Simulation summary

| crystal | space group | method | permittivity at 633 nm (ε1) | permittivity at 633 nm (ε2) |
|---|---|---|---|---|
| Pt₆ZnBi | P4/mmm, tetragonal | r2SCAN meta-GGA | 5.6 | 41 |
| CaIrSn₃ | I4mm, tetragonal | r2SCAN meta-GGA | -0.16 | 18 |
| TaNi₆Zn₅ | Cmmm, orthorhombic | r2SCAN meta-GGA | -3.9 | 32 |
| Nb6NiRu5 | C2/m | r2SCAN meta-GGA | 1.9 | 38 |
| La₂Pd₃CuAs₄ | P4̄m2, tetragonal | r2SCAN meta-GGA | 5.4 | 13 |
| SmNiGe3 | Cmmm | r2SCAN meta-GGA | 1.7 | 22 |
| NiAs-type MoN | P6₃/mmc, hexagonal | r2SCAN meta-GGA | -2.2 | 12 |
| Ca3Pt9SiB2 | P-3m1 | r2SCAN meta-GGA | 3.9 | 26 |